With DFT (r2SCAN), we obtain for the (100) surface of Ta3B2 in P4/mbm (6.2 Å film) (remark: doubtful: it includes the strain energy of another functional's geometry) a surface energy σ of 3.5 J/m^2.
With DFT-PBEsol, we obtain for a neutral germanium-on-silicon antisite (Ge_Si) (next to 3 Mo, 5 Si and 2 W) in MoW2GeSi5 in Cm (27-atom cell, chemical potentials of the pure elements) (remark: doubtful: it includes the strain energy of another functional's geometry) a defect formation energy of 0.6 eV.
Calculations on an atomically thin sheet of BiSbSTe2 in R3m (3-layer) with PBE+D3(BJ) yield a cleavage energy Ecl of 0.6 J/m^2.
Calculations on substitutional lanthanum on the strontium site (La_Sr) in cubic perovskite strontium ferrate(IV) (La doping level: 25%) with DFT-PBE yield a cell length a of 3.854 Å and a ⟨d⟩ from the doped site to its 12 NNs of 2.687 Å.
Calculations on the Ga2AsBi (11-20) surface in R3m (film thickness 4.2 Å) with DFT (LDA) yield an IP of 5.0 eV.
Calculations on the (010) facet of W-Mo compound W5Mo in Cmmm (film thickness 4.5 Å) with optB88-vdW (remark: doubtful: it includes the strain energy of another functional's geometry) yield a surface energy σ of 3.2 J/m^2.
With HSE06+D3(BJ), we obtain for the AlTlPAs (010) surface in Pm (film thickness 18.7 Å) a computed E_gap of 1.2 eV.
Calculations on substitutional selenium on the phosphorus site (Se_P) (next to 2 P) in mercury phosphide HgP4 in P21/c (1-in-24 replacement) with DFT (r2SCAN) yield a cell length a of 5.534 Å, a b lattice parameter of 5.249 Å, a cell parameter along the c axis of 7.857 Å and a relative change in volume per atom of 0.556 %.
Experimentally, Ni (Fm-3m) has a mean surface energy of 1.81 J/m² (at the melting point). Calculations on the nickel (111) surface in Fm-3m (film thickness 4.0 Å) with DFT-PBE (remark: doubtful: it includes the strain energy of another functional's geometry) yield a surface energy σ of 1.9 J/m^2.
With DFT (r2SCAN), we obtain for MgCd2Zn3O6 in P3m1 a computed largest Eg near the Fermi energy of 0.686 eV and a computed energy gap between occupied and unoccupied states of 0.686 eV.
Measurements on GaAs (cubic, F-43m) find an electron affinity of 4.07 eV. With DFT (LDA), we obtain for the (10-10) surface of wurtzite GaAs in P63mc (6.9 Å film) an E_vac − E_CBM of 4.1 eV.
Calculations on GeSnSi2O8 in Pmmm with SevenNet-0 (machine-learned potential) yield a bulk elastic modulus of 236 GPa.